DFT results

At the PET-OMat-S (machine-learned potential) level, Ti4Ni4In2BiSb in I-4 shows a polycrystalline shear modulus in the Voigt-Reuss-Hill approximation of 59.03 GPa, a Young's modulus (Voigt–Reuss–Hill average) of 151.0 GPa, a highest Γ-point phonon frequency of the simulation cell of 253.2 cm^-1, an enthalpy of mixing ΔH_mix from the I-42d end members Ti2Ni2InSb and Ti2Ni2InBi of 0.872 meV per atom, a Poisson's ratio (Voigt–Reuss–Hill average) of 0.279 and a polycrystalline longitudinal sound velocity of 5.016 km s⁻¹.
At the MACE-MPA-0 (machine-learned potential) level, Ba4Sn3O10 in I4/mmm shows a polycrystalline shear modulus in the Voigt-Reuss-Hill approximation of 66.05 GPa, a Young's modulus (Voigt–Reuss–Hill average) of 166.6 GPa, a C11 of 210.0 GPa, a C12 of 63.45 GPa, a C13 of 71.36 GPa and a C33 of 215.2 GPa.
According to PET-MAD-S 1.6 (machine-learned potential), PdAs2 in Pnnm has a polycrystalline shear modulus in the Voigt-Reuss-Hill approximation of 50.97 GPa, a Young's modulus (Voigt–Reuss–Hill average) of 132.3 GPa, a Poisson's ratio (Voigt–Reuss–Hill average) of 0.298, a polycrystalline longitudinal sound velocity of 4.862 km s⁻¹, a transverse elastic wave velocity in the polycrystal of 2.608 km s⁻¹ and a Debye temperature (elastic) of 325.4 K.
According to PET-OMat-S (machine-learned potential), MgYRhCu in F-43m has a polycrystalline shear modulus in the Voigt-Reuss-Hill approximation of 21.89 GPa, a Young's modulus (Voigt–Reuss–Hill average) of 60.63 GPa, a C11 of 112.0 GPa, a C12 of 75.58 GPa, a C44 of 24.74 GPa and a Poisson's ratio (Voigt–Reuss–Hill average) of 0.385.
According to MACE-MPA-0 (machine-learned potential), CaFePtSi2 in I-4m2 has a polycrystalline shear modulus in the Voigt-Reuss-Hill approximation of 67.72 GPa, a Young's modulus (Voigt–Reuss–Hill average) of 170.2 GPa, a C11 of 209.2 GPa, a C12 of 56.65 GPa, a C13 of 81.50 GPa and a C33 of 193.5 GPa.
At the MACE-MPA-0 (machine-learned potential) level, PtAu2Zn in P4/mmm shows a polycrystalline shear modulus in the Voigt-Reuss-Hill approximation of 40.21 GPa, a Young's modulus (Voigt–Reuss–Hill average) of 111.0 GPa, a C11 of 191.6 GPa, a C12 of 135.2 GPa, a C13 of 136.1 GPa and a C33 of 188.8 GPa.
According to MACE-MPA-0 (machine-learned potential), HfAgIn in P63/mmc has a polycrystalline shear modulus in the Voigt-Reuss-Hill approximation of 52.10 GPa, a Young's modulus (Voigt–Reuss–Hill average) of 133.8 GPa, a C11 of 176.4 GPa, a C12 of 76.17 GPa, a C13 of 64.76 GPa and a C33 of 166.3 GPa.
At the PET-MAD-S 1.6 (machine-learned potential) level, AlPbO3 in P-31m shows a polycrystalline shear modulus in the Voigt-Reuss-Hill approximation of 31.65 GPa, a Young's modulus (Voigt–Reuss–Hill average) of 85.03 GPa, a C11 of 206.3 GPa, a C12 of 67.01 GPa, a C13 of 43.81 GPa and a C33 of 124.1 GPa.